Computed values

[DFT-r2SCAN] silicon, N interstitial, net charge -1 e (remark: such values missed their lab check; one k-point can split like atoms by about 0.3 eV; the frozen core may make Si's shifts 10 to 20% too large): Si 2p binding energy shift relative to defect-free bulk in the initial-state approximation (single atom 3.5 Å from the defect centre) = -0.48 eV, average change in silicon 2p binding energy from its perfect-crystal value for 2 atoms 3.7 Å from the defect center (initial-state approximation) = -0.23 eV, average change in silicon 2p binding energy from its perfect-crystal value for 2 atoms 3.8 Å from the defect center (initial-state approximation) = -0.23 eV, Si 2p binding energy shift relative to defect-free bulk in the initial-state approximation (single atom 4.3 Å from the defect centre) = -0.21 eV
[r2SCAN+rVV10] tetragonal (P42/nmc) HfO2 with Al on 3.12% of the cation sites and F on 1.56% of the anion sites, stress-free, one quasi-random Hf31AlO63F cell (remark: the tetragonal cell is distorted, and is tetragonal only on average; the atoms moved further after the cell was relaxed, which leaves some stress): Born effective charge Z* of Al (average) = 3.20 e, Born effective charge Z* of Hf (average) = 5.19 e, Born effective charge Z* of O (average) = -2.58 e, Born effective charge Z* of F (average) = -1.47 e
[RPBE//rev-vdW-DF2] reaction Ti(CH3NCH2)* → Ti* + CH3NCH2* on Si-terminated C49-TiSi2(021) (axes a < c < b) (remark: this method puts whole depositions too far uphill): reaction energy at infinite separation of the adsorbed species = 0.78 eV
[LAK + Boltzmann transport with a constant mean free path] hexagonal Li-Pd compound Li2Pd in P6/mmm, r²SCAN geometry (remark: not checked against measurements; the lattice has imaginary phonons at 295 K in one or more functionals): three-axis-averaged transverse orbital Δρ/ρ(0) at Bℓ = 100 T nm (ℓ the mean free path) = 0.35 %, three-axis-averaged transverse orbital Δρ/ρ(0) at Bℓ = 1000 T nm (ℓ the mean free path) = 17 %, orbital Δρ_∥/ρ_0 averaged over three axes at Bℓ = 100 T·nm = 0.15 %, orbital Δρ_∥/ρ_0 averaged over three axes at Bℓ = 1000 T·nm = 6.8 %
[PBE0-D3(BJ)//ωB97X-D3(BJ)] gas-phase dissociative ionization e⁻ + Ru(allyl)I → RuI + allyl⁺ + 2 e⁻ (remark: not checked against measurements): 0 K thermochemical threshold energy = 11.32 eV
[r2SCAN+rVV10] Al/Y co-doped Hf0.5Zr0.5O2 (3.12/3.12 cat.%, antipolar o-phase, Pbca) with 1.56% of its O sites vacant for charge balance, no applied stress, one SQS realization with cell contents Hf15Zr15AlYO63: mean Bader charge on Al atoms = 2.59 e, mean Bader charge on Hf atoms = 2.73 e, mean Bader charge on Zr atoms = 2.68 e, mean Bader charge on Y atoms = 2.25 e, mean Bader charge on O atoms = -1.36 e
[PBE0-D3(BJ)//ωB97X-D3(BJ)] GeF2Cl + Cl⁺ + 2e⁻ channel in the electron ionization of gas-phase GeF2Cl2 (remark: not checked against measurements): 0 K thermochemical threshold energy = 16.83 eV
[r2SCAN+rVV10] wurtzite-type AlN with calcium substituted on 16.7% and hafnium on 16.7% of the cation sites, (0001) film, in-plane biaxial strain +3%, a single quasi-random Al32Ca8Hf8N48 configuration (remark: not checked against measurements): stiffened longitudinal acoustic velocity along c = 7.02 km/s
[B3LYP-D4/C-PCM] the aqueous cleavage of the Ge-Si bond of GeH-Si at a corner of a ten-atom cage cut from silicon and capped with H, as on a (111) face, with Si elsewhere (a cluster model of SiGe) by OH⁻, 3 further explicit waters, etchant at 1 mol/L, direct path with no adduct (remark: this method missed its lab check; ωB97M-V's barriers for Ge and SiGe are far above those from measured etch rates): Gibbs free energy rise ΔG (25 °C, between the two barrier-defining points of ωB97M-V) = 129.3 kJ mol⁻¹
[PBE0-D3(BJ)//ωB97X-D3(BJ)] gas-phase ion-pair formation e⁻ + WMe5 → WMe4⁺ + CH3⁻ + e⁻ (remark: not checked against measurements): 0 K thermochemical threshold energy = 8.27 eV
[r2SCAN+rVV10] AlN(0001) slab with its topmost Al atoms present as 75% Al–OH and 25% Al–H2O, band of the Al-O stretch of OH bonded to Al (mixed with the motion of the slab's own bonds; 8 modes per cell), cell covering 1.0 square nanometres (remark: the slab has an unscreened polarization field): average length of the bonds undergoing the stretching vibration = 1.762 Å
[DFT-PBEsol] AlN (wurtzite), B content 8.33% of cation sites, -2% biaxially strained (0001) film, disorder represented by a single Al44B4N48 SQS, concerted polarization flip through the flat-layered hexagonal structure (remark: not checked against measurements): energy barrier to polarisation reversal, ΔE_b = 502.0 meV per formula unit, energy difference between the reversed and initial states at fixed dopant positions = 0.0 meV per formula unit